* zinc blende AsGa [No. 216], O replacing As neighboring Be replacing Ga (O_{As}–Be_{Ga}), charge -1, spin 1/2, about Cs symmetry, nucleus: As with 4 Ga at 2.44 to 2.46 Å, 2.46 Å from the atom with the most spin: PBEsol on HSE06 geometries (remark: this charge is never the stable one; the isotropic part lacks core polarization; in a test radical the isotropic part was over 25% off the all-electron value) A_iso(⁷⁵As) 61.4 MHz, ⁷⁵As anisotropic HFCC (A∥ − A_iso)/2 16.3 MHz